Simulation summary

Crystal  Space group  System  Functional  Remark  Result
MnTe2O5  Pbcn  (011) surface  r2SCAN+U  perhaps lowered by a distortion  surface energy 0.5 J/m^2
Li₂NbVS₄  #51  -  r2SCAN+rVV10 with independent particles and HSE06's gap  -  polarization anisotropy of the absorption onset 0.25 eV; ε_∞ (IPA) 11.64; linear absorption coefficient at a wavelength of 589 nm 30.55 per μm
Zn₄SiO₆  #122  temperature: 300, bands: hse06, carriers: electrons, doping: 19  perturbation theory (r2SCAN)  -  ion-clamped dielectric constant passed to AMSET 3.4
AcAlN₂  #19  -  r2SCAN meta-GGA  -  ε_elec from r2SCAN 6.21
AlReO4  I-4m2  -  r2SCAN meta-GGA  -  K_0 207 GPa
Sr₄Sb₂Se (001) surface  #122  -  r2SCAN+rVV10  may be polar  surface energy 0.7 J/m^2
Re7Os2Pt  Amm2  -  r2SCAN meta-GGA  -  K_0 392 GPa
B₃ON₂H  #8  -  HSE06 hybrid DFT  -  computed band gap 5.8 eV
ZrTi₂GeN  #63  -  GGA-PBEsol  -  modulus of rigidity 104 GPa; Young's modulus E 260 GPa
GeSi₃  #115  -  a fit to the RPA's screening (on r2SCAN's bands)  -  inverse screening length 1.24 Å⁻¹
La₃Sc₂Al₃O₁₂ (100) surface  #230  -  r2SCAN meta-GGA  may be polar  surface energy 1.7 J/m^2
Y₂ZnO₂  #139  -  r2SCAN meta-GGA  -  computed band gap 0.0 eV
Hf2Nb9Tc  P4/mmm  (106) surface  r2SCAN meta-GGA  -  surface energy 2.2 J/m^2
Zn2SeS  P-4m2  -  DD-RSH-CAM with spin-orbit coupling  -  computed band gap 3.3 eV
Zn₂PdO₃  #71  -  r2SCAN+rVV10  -  D_calc 6.48 g/cc; formation energy with respect to competing phases 193 meV per atom; cohesive energy (E_coh) 3.85 eV atom⁻¹; electronic DOS g(E_F) 0.11 per eV per atom
NaAg₃Zn₂Si₂Se₈  #81  -  r2SCAN meta-GGA  -  ΔH_f -0.6 eV atom⁻¹